{"compound": "ordered Rb0.5K0.5N3", "space_group": "#125", "method": "HSE06", "calculated smallest direct gap [eV]": 5.44}